First-principles data

HfZr3 [P-6m2], (11-20) surface, 9.5 Å film | GGA-PBE (remark: doubtful) | electronic density of states near the Fermi level (within about 0.2 eV): 0.912 states/eV per atom